We ran derived from AMSET without the carriers' screening of phonons (r2SCAN's bands fitted to HSE06's, with spin-orbit coupling), and from the phonons' Boltzmann equation (r2SCAN+rVV10) on orthorhombic CdAsP (space group Pna2_1) (temperature: 300) and found that its peak figure of merit with holes at 300 K for the calculated lattice is 0.12.
When α-As2Te3 (space group C2/m) (temperature: 300) is calculated with derived from AMSET without the carriers' screening of phonons (r2SCAN's bands fitted to HSE06's, with spin-orbit coupling), and from the phonons' Boltzmann equation (r2SCAN+rVV10), the peak figure of merit with holes at 300 K for the calculated lattice is 0.39.